DFT results

Compound; Symmetry; System; Method; Remark; Result
MoPtSi; Pnma; -; r2SCAN, for the best-conducting or the mean polarisation; -; energy of the lowest plasmon for the best-conducting or the mean polarisation 23.38 eV
Li2O2 (lithium oxide); P-62m, #189; temperature: 300, grain: 5; r2SCAN meta-GGA; -; "lattice thermal conductivity in its best direction at 300 K by the Boltzmann equation in r2SCAN 10.33 W/(m K); mean lattice thermal conductivity with one isotope of each element at 300 K by the Boltzmann equation in r2SCAN 7.98 W/(m K); share of the heat-carrying phonons' scattering that is by four-phonon collisions at 300 K by the Boltzmann equation in r2SCAN 12 %; free path beyond which half of the heat is carried at 300 K by the Boltzmann equation in r2SCAN 7.6 nm"
BaPdP2 (barium palladium phosphide); Cmcm, #63; -; r2SCAN meta-GGA; -; calculated band gap 0.00 eV
Ho(IO3)3; R-3, #148; -; DD-r2SCANH; 4f levels left out; excess of the least direct gap over the band gap by DD-r2SCANH 0.00 eV
Rh3InPbS2 (rhodium indium lead sulfide); R-3m, #166; -; r2SCAN meta-GGA; -; "density 8.97 g/cm³; energy above competing phases 23 meV/atom; cohesive energy 4.47 eV/atom; states at Fermi level 0.23 per eV per atom"
CsNaS (cesium sodium sulfide); P4/nmm, #129; -; r2SCAN+rVV10; -; "change of the mean refractive index with pressure 14.28 10⁻³ per GPa; largest stress-optic coefficient 13.48 per TPa; largest acousto-optic figure of merit for longitudinal sound 9.40 10⁻¹⁵ s³/kg; largest Brillouin figure n⁷p²/ρv 226.8 10⁻⁹ m² s/kg"
Na6H(CN2)2F; P-3m1, #164; -; HSE06 hybrid DFT; -; calculated band gap 4.57 eV
BaSrNH; P3m1, #156; -; r2SCAN+rVV10; -; volume 21.3 Å³ per atom
Nb-Ru-Zn compound NbRu2Zn; Fm-3m, #225; -; isotropic Eliashberg theory in PBEsol; -; superconducting temperature by isotropic Eliashberg theory 1.0 K
Rb2SiAs2F12; R-3, #148; -; r2SCAN meta-GGA; -; "density 3.14 g/cm³; energy above competing phases 45 meV/atom; cohesive energy 4.15 eV/atom"
LuMo6Se8 (lutetium molybdenum selenide); R-3, #148; -; r2SCAN, for the best-conducting or the mean polarisation; above a zero of ε1 at 0.45 eV that is too damped to count; energy of the lowest plasmon for the best-conducting or the mean polarisation 21.72 eV
YOBr; P4/nmm, #129; -; r2SCAN+rVV10; -; mean hole mass within the layers 2.28 mₑ